Simulation summary

| Formula | Space group | System | Method | Result |
|---|---|---|---|---|
| perovskite SrHfS3 | Pnma | (001) surface, ending in 2 S over S | r²SCAN | change in distance of the outermost S atoms from the slab midplane on relaxation -0.05 angstrom |
| Ba4Ir2O9 | P-3m1 | (01-12) surface, ending in half a plane of O over Ir, 2 O and BaO | r²SCAN | change in distance of the outermost O atoms from the slab midplane on relaxation -0.42 angstrom |
| Ti3TaN | Pm-3m | (110) surface, ending in half a plane of Ti over TiTaN | r²SCAN | change in distance of the outermost Ti atoms from the slab midplane on relaxation -0.33 angstrom |
| Mg3Ta2O8 | C2/c | (110) surface, ending in 2 O over Mg | r²SCAN | change in distance of the outermost O atoms from the slab midplane on relaxation -0.15 angstrom |
| HgMo₆S₈ Chevrel phase | - | (112̄0) surface plane, top layer S, then MoS | r²SCAN | change in distance of the outermost S atoms from the slab midplane on relaxation 0.08 angstrom |
| tetragonal Rb₂KScF₆ | - | (001) surface plane, top layer a half layer of Rb, then F | r²SCAN | change in distance of the outermost Rb atoms from the slab midplane on relaxation -0.49 angstrom |
| ZrFe4P2 | P42/mnm | (100) surface, ending in P over Fe | r²SCAN | change in distance of the outermost P atoms from the slab midplane on relaxation -0.09 angstrom |
| monoclinic FeRuO₄ | No. 14 | (101̄) surface plane, top layer 2 O, then FeRu | r²SCAN | change in distance of the outermost O atoms from the slab midplane on relaxation 0.07 angstrom |
| Ba2Cu(PO4)2 | C2/m | (20-1) surface, ending in Ba over O | r²SCAN | change in distance of the outermost Ba atoms from the slab midplane on relaxation -0.29 angstrom |
| orthorhombic Y₃C | No. 71 | (013) surface plane, top layer a half layer of Y, then a half layer of Y, a half layer of C, a half layer of Y, a half layer of Y and Y | r²SCAN+rVV10 | change in distance of the outermost Y atoms from the slab midplane on relaxation -0.34 angstrom |
| tetragonal Zr₄NbGa₃ | No. 140 | (101) surface plane, top layer Zr, then Ga | r²SCAN | change in distance of the outermost Zr atoms from the slab midplane on relaxation -0.22 angstrom |
| NiCr2S4 | C2/m | (30-1) surface, ending in 2 S over NiCr2 | r²SCAN | change in distance of the outermost S atoms from the slab midplane on relaxation -0.02 angstrom |